Q: What does r2SCAN-L give for MoSSe3Ta (space group P3m1, No. 156)?
A: The average DOS within approximately ±0.4 eV of the Fermi level is 0.353 states/eV per atom.

Q: What does PBEsol give for substitutional Sn on the Ti site in Ag3S8Ti3 (space group R-3m, No. 166) (site fraction 1/6)?
A: The average DOS within approximately ±0.4 eV of the Fermi level is 0.348 states/eV per atom.